{"compound": "Sc5Al3N8", "space_group": "C2/m", "method": "r²SCAN", "calculated band gap [eV]": 0.89}
{"compound": "Ag2SeBr6", "space_group": "Fm-3m", "method": "SevenNet-0 (machine-learned potential)", "lowest optical phonon at the zone centre (negative if imaginary) [cm⁻¹]": -72.39}
{"compound": "Mo12Pt2AgAl", "space_group": "P2/m", "method": "GGA-PBE", "density of states within about 0.4 eV of the Fermi level [states/eV per atom]": 0.840}
{"compound": "WSSe", "system": "2D sheet", "method": "GGA-PBEsol", "mean in-plane Young's modulus of the sheet [N/m]": 137.2}
{"compound": "Ta2Nb3C5", "space_group": "R-3m", "system": "+1% biaxial strain in the (0001) plane", "method": "PET-OMat-S (machine-learned potential)", "volume [Å³ per atom]": 11.5}
{"compound": "Sr2MgB2O6", "space_group": "C2/m", "system": "(010) in-plane biaxial strain of +0.75%", "method": "MACE-MPA-0 (machine-learned potential)", "energy relative to the unstrained cell [meV/atom]": 0.830, "mean in-plane stress, positive in tension [GPa]": 1.455}
{"compound": "IrRu3O8", "space_group": "Cmmm", "method": "GGA-PBEsol", "density of states within about 0.4 eV of the Fermi level [states/eV per atom]": 0.546}
{"compound": "B2 HfPt", "space_group": "Pm-3m", "method": "DFT-LDA", "elastic constant C44 [GPa]": 51.59, "Poisson's ratio (Hill average)": 0.430, "longitudinal speed of sound in a polycrystal [km/s]": 3.734, "transverse speed of sound in a polycrystal [km/s]": 1.312, "elastic Debye temperature [K]": 171.2}
{"compound": "In6SbAs2P3", "space_group": "P31m", "method": "GGA-PBE", "lowest optical phonon at the zone centre (negative if imaginary) [cm⁻¹]": 42.86}
{"compound": "Hf2ZrSnS8", "space_group": "P2/m", "system": "(001) in-plane biaxial strain of +2.4%", "method": "PBE+D3(BJ)", "longest distance from Hf to its first shell of neighbours [Å]": 2.573, "strain normal to the (001) plane [%]": -1.387}
{"compound": "LiH2OBr", "space_group": "Cmcm", "method": "GGA-PBEsol", "electron effective mass [electron masses]": 0.37}
{"compound": "Co6ZnGeC2", "space_group": "P4/mmm", "method": "DFT-LDA", "lowest optical phonon at the zone centre (negative if imaginary) [cm⁻¹]": 94.33}